First-principles data

| crystal | symmetry | case | theory | remark | result |
|---|---|---|---|---|---|
| hydroxylated α-cristobalite SiO2(101) (single silanols, 4.9 OH/nm²) | - | reaction Ga-O-H* + Ti(OMe)4 → Ga-O-Ti(OMe)3* + MeOH (next cycle's ligand exchange; following O-H* + GaMe3 → O-GaMe2* + CH4 and then O-GaMe2* + H2O → O-GaMe(OH)* + CH4 and then O-GaMe(OH)* + H2O → O-Ga(OH)2* + CH4; the grafted Ga is bonded to one O and one OH of the surface), in-plane supercell area of 1.63 nm² | r²SCAN+rVV10 | this method missed its lab check on barriers; the reference surface relaxed to a lower form; the starting fragment isn't quite the equation's | TS energy relative to isolated reactants -1.21 eV; reverse activation barrier E_a,r with respect to the adsorbed products 0.17 eV |
| monoclinic HfO2 | P21/c | Lu–S complex (Lu_Hf–S_O), charge 0, spin 1/2, on the O site with 3 Hf at a mean 2.08 Å, about C1 symmetry, nucleus: O with 3 Hf at 2.06 to 2.23 Å and 1 S at 2.35 Å, 2.35 Å from the atom with the most spin | HSE06 | this charge is never the stable one | local p-channel spin population (PAW-sphere projection) 0.240 electrons |
| Ti(OH)3-NHTi(OH)3 + H2O2 reaction (aq, Ti–N cleavage, O–O retained, cluster model of oxidized Ti nitride surface) | - | pathway with the entering group first bound to the metal, at 1 M etchant with 3 more explicit waters | r²SCAN-D4/SMD//B3LYP-D4 | this method missed its lab check; the metal has fewer neighbors than in many solids, so may react far more easily than its film; the metal may hold too few waters; ωB97M-V's barriers on metals are below measured ones; forms with a further bridge, which can be much lower, were left out | overall free-energy barrier ΔG‡ (25 °C, largest climb from the reactants or any earlier minimum) 28.8 kJ/mol; common logarithm of the transition-state theory (TST) rate per bond per second in 1 molar etchant at 25 °C 7.8 |
| amorphous InGaZnO4 with a low mass density of 5.53 g cm⁻³ | - | O atom (neighbours Ga at 1.80 Å (which has 4 O), In at 2.13 Å (5 O), In at 2.20 Å (5 O); 2.74 Å from the defect) at an O vacancy (charge 0; the missing O was bonded to 2 In and 2 Ga; nearest metals Ga at 1.8 Å, In at 1.9 Å, Ga at 2.4 Å, In at 2.6 Å and Ga at 3.4 Å), broadened by 1 eV, energy scale aligned to the experimental peak of ZnO | LAK with a full core hole on r²SCAN geometries | such values missed their lab check; a learned potential made the glass | photon energy at which the O K-edge absorption cross section first reaches 0.25 Mb 531.96 eV; spectral centroid E_c of the oxygen K-edge absorption in the range 528 to 548 eV 538.22 eV; photon energy of the 1st of 3 absorption maxima at the oxygen K edge 533.1 eV; O K-edge photoabsorption peak location (no. 2 of 3) 535.7 eV; energy of the 3rd of 3 absorption maxima at the oxygen K edge 543.9 eV |
| aqueous-phase rupture of the Si–O linkage by the HF2⁻ ion in a silylated oxide or low-permittivity film modeled as the cluster Si(C2H5)(CH3)2-OSiH3 | - | 3 extra explicit H2O, [etchant] = 1 M, associative pathway | ωB97M-V/SMD//B3LYP-D4 | this method missed its lab check | overall free-energy barrier ΔG‡ (25 °C, largest climb from the reactants or any earlier minimum) 86.1 kJ/mol; common logarithm of the transition-state theory (TST) rate per bond per second in 1 molar etchant at 25 °C -2.3; per-bond log_10(k_TST/L mol⁻¹ s⁻¹) at 25 °C in the dilute limit -2.3 |
| ZrN | Fm-3m | under a constant hydrostatic pressure of 4 GPa, in tension along [111], other stresses relaxed, stress and strain counted from the hydrostatic state | PBEsol | past the first instability in r2SCAN | true tensile stress at 37.5% strain 96.3 GPa; true tensile stress at 40% strain 98.0 GPa; true tensile stress at 42.5% strain 98.5 GPa; true tensile stress at 45% strain 97.7 GPa; true tensile stress at 47.5% strain 95.5 GPa |
| a single C adatom on Ir(110) | - | - | transition-state theory on r²SCAN+rVV10 with PBEsol's prefactor | this method missed its lab check on barriers; the program warned about an electronic state; the slab's magnetism may be an artefact | Γ_hop per path in the easiest direction at 25 °C 0.016 s⁻¹; Γ_hop per path in the easiest direction at 100 °C 15 s⁻¹; Γ_hop per path in the easiest direction at 250 °C 40000 s⁻¹; Γ_hop per path in the easiest direction at 400 °C 3.2e+06 s⁻¹ |
| alpha-Al2O3 | R-3c | Ge on Al's site next to Hf on Al's site, charge 0, atom: Hf with 6 O at 2.04 to 2.12 Å and 1 Ge at 2.56 Å, part of the defect | r²SCAN ΔSCF | such values missed their lab check, which had only other elements; the frozen core may make Hf's shifts 10 to 20% too large | Hf 4f binding energy minus that of hafnium substituting for aluminum in charge state +1 -1.72 eV; initial-state Hf 4f binding-energy shift with respect to the Hf_Al defect with charge +1 -1.35 eV; final-state contribution to the Hf 4f core-level shift relative to Hf on the Al site in charge state +1 -0.37 eV |